rev-vdW-DF2 run on SiH3Cl* → SiH2Cl* + H* over Si-terminated tetragonal WSi2(112) in the presence of 4.0 N(CH3)2 per nm², simulation cell of 1.24 nm² in the surface plane (remark: not checked against measurements) finished: surface reaction energy ΔE, each adsorbate in its own cell = -0.64 eV
CCSD(T) with measured sublimation enthalpies and rev-vdW-DF2's formation energy of the solid run on reaction Al(CH3CH(CH2)CH3)3(g) + Ru(CO)5(g) → RuAl(s) + 3 CH3C(CH2)CH3(g) + 5 CO(g) + 3/2 H2(g) finished: ΔH(298 K) of reaction = 2.47 eV
PBEsol ΔSCF on r2SCAN geometries run on monoclinic hafnia, Ta replacing Hf neighboring C replacing O (Ta_{Hf}–C_{O}), charge +3, on the O site with 3 Hf at 2.04 to 2.14 Å, atom: Ta with 6 O at 1.96 to 2.29 Å and 1 C at 2.03 Å, part of the defect (remark: such values missed their lab check, which had only other elements; the frozen core may make Ta's shifts 10 to 20% too large) finished: Ta 4f XPS chemical shift vs. Ta on the Hf site (q = +1) = -0.30 eV
HSE06 on r2SCAN geometries run on a-Ga-Zn-O (cation ratio Ga:Zn = 1:1), O atom (bonded to 3 Ga; 3.52 Å from the defect) at interstitial H (charge -1; as a hydroxyl; nearest metals Zn at 2.6 Å, Ga at 2.6 Å, Zn at 2.7 Å, Zn at 2.8 Å and Ga at 2.9 Å) (remark: such values missed their lab check; a learned potential made the glass; metals trap two of the electrons) finished: NQCC C_Q for ¹⁷O = 4.92 MHz
DD-PBE0 on HSE06 geometries run on C [Fd-3m], Ni on C's site, charge 0, spin 1, about C3v symmetry, nucleus: Ni with 4 C at 1.76 to 1.77 Å, part of the defect and with the most spin (remark: transition-metal guests' couplings missed their lab check; much of the isotropic part may be the PAW potential's error; the orbital term is left out, and may be large) finished: ⁶¹Ni isotropic hyperfine coupling constant a_iso = 18.2 MHz
r2SCAN run on rutile (titania), vacancy on the O sublattice neighboring Al replacing Ti (V_{O}–Al_{Ti}), charge +1, atom: Al with 5 O at 1.77 to 1.88 Å, part of the defect finished: ground-state Bader charge of Al = 2.50 e
PBEsol + harmonic transition-state theory on rescaled r2SCAN geometries and vibrations run on tetragonal Ti2CN [I41/amd, No. 141], B_{i} migration, fast-diffusion direction, parallel to the (001) plane (remark: not checked against measurements; most of the impurity would be trapped at vacancies, so a measured diffusivity would be lower) finished: log10 of the diffusion coefficient in m²/s at 100 °C = -24.7, log10 of the diffusion coefficient in m²/s at 400 °C = -16.7, log10 of the diffusion coefficient in m²/s at 800 °C = -13.0, effective activation energy of diffusivity, −k_B d(ln D)/d(1/T), at 400 °C = 1.33 eV, log₁₀ of the diffusivity prefactor in m²/s at 400 °C = -6.8
HSE06 run on interstitial O near the a-HfO2/a-In2O3 interface, a-HfO2 side, 2.5 Å from interface 1, nearest neighbors 2 Hf and 1 O (q = +2), 3 Hf (q = -2) (remark: one site in one model; a metastable level; includes a wider rearrangement of the stack; the defect moves or rebonds away from this site; not converged with the cell's size; its depth differs with its charge; this method missed its lab check; includes rebonding) finished: mass-weighted displacement ΔQ between charge states -1 and -2 = 28.0 amu^½ Å
RPBE on rescaled r2SCAN geometries run on hexagonal Al3Ir [P63/mmc, No. 194], suspended (11-20)-oriented film, 1.49 nm in thickness,, 7 atomic layers thick, [1-100] transport direction, T = 300 K (remark: not checked against measurements) finished: ballistic Landauer conductance per unit width at μ − E_F = -0.2 eV = 6.06 G₀/nm, ballistic Landauer conductance per unit width at μ − E_F = -0.1 eV = 6.75 G₀/nm, ballistic Landauer conductance per unit width at μ − E_F = +0.1 eV = 6.58 G₀/nm, ballistic Landauer conductance per unit width at μ − E_F = +0.2 eV = 6.30 G₀/nm
rev-vdW-DF2 run on hydroxylated α-Al2O3(0001) with a bridging OH density of 15.3 nm⁻², band of the antisymmetric C-H stretch of CH3 bonded to C (mixed with the antisymmetric C-H stretch of CH2 bonded to C and Zn; 2 modes per cell) at the reacting site after the step O-SiMe3* + ZnEt2 → O-ZnEt* + SiMe3Et (earlier: SiMe3(NMe2) binds at O-H and loses NMe2 as HNMe2), lateral cell size 1.4 nm² (remark: the product may have lower forms) finished: average bond length for the stretching mode = 1.105 angstrom
r2SCAN run on excess Rh atom in non-crystalline Si2N2O, charge state q = 0, lowest-energy site per supercell, averaged over supercells (remark: this method missed its lab check; a learned potential made the glass; the guest binds to a flaw of the glass in some cells) finished: distance between Rh and the closest atom = 2.10 angstrom
r2SCAN+rVV10//rev-vdW-DF2 run on the reaction (CH3)3CNH2* → CH3C(CH2)(CH3)NH2* + H* on Ir(111) precovered with 1.9 hfac per nm², 1.61 nm² cell, hfac: hexafluoroacetylacetonate (remark: the same calculation in rev-vdW-DF2 missed its lab check on clean surfaces' barriers; the clean surface's cell may differ in width) finished: E_TS(covered) − E_TS(clean), both relative to the gas phase = -0.56 eV
PBEsol run on 12.5 cat.% Al-doped tetragonal (P42/nmc) ZrO2 with charge-compensating vacancies on 3.12% of the oxygen sites and the dopants filling consecutive cation planes perpendicular to the c axis of the polar phase, relaxed lattice, Zr28Al4O62 simulation cell (remark: not checked against measurements; the atoms moved further after the cell was relaxed, which leaves some stress) finished: shortest lattice parameter of the pseudocubic cell = 5.025 angstrom, intermediate pseudocubic lattice constant = 5.054 angstrom, largest pseudocubic lattice parameter = 5.161 angstrom
ωB97X-D3(BJ) run on the gas-phase protolysis GeCl3OCH3 + CH3OH → GeCl2(OCH3)2 + HCl finished: d(Ge–O) of the new bond in the first product = 1.74 angstrom, Mayer bond order of the new Ge-O bond in the first product = 1.13, charge on Ge in the first product from Hirshfeld population analysis = 0.54 e, H-Cl distance (new bond, second product) = 1.28 angstrom, Mayer's bond order for the new hydrogen-chlorine bond in the second-listed product = 0.99
PBE0-D3(BJ)/SMD//B3LYP-D4 with no outer waters run on complex formation in water ([HfCl3(H2O)4]⁺ + Cl⁻ ⇄ [HfCl4(H2O)2] + 2 H2O) (remark: the same calculation in ωB97M-V/SMD missed its lab check; the method's mean absolute error on like measurements is 10.0 log units) finished: common logarithm of the equilibrium binding constant at 25 °C = 11.0
DD-r2SCAN run on zinc-blende ZnSe [F-43m, No. 216], vacancy on the Se sublattice neighboring Li replacing Zn (V_{Se}–Li_{Zn}), ground-state configuration in each charge state (remark: not checked against measurements) finished: lowest principal value of the elastic dipole tensor for q = -1, E_F = E_VBM (positive = expansive) = -11.8 eV, intermediate principal value of the force dipole tensor (elastic dipole, positive for dilation of the crystal) in the -1 charge state, E_F at the valence band top = -6.6 eV, maximum principal elastic dipole, charge -1, E_F − E_VBM = 0 (positive for expansion) = -5.0 eV